Calculated properties

orthorhombic WSnO4 (space group Pna2_1, no. 33); r²SCAN; formation energy from the elements -2.02 eV/atom; vs measured: WSnO4 (phase not stated): formation enthalpy -1163 kJ/mol, or -2.009 eV/atom (298 K)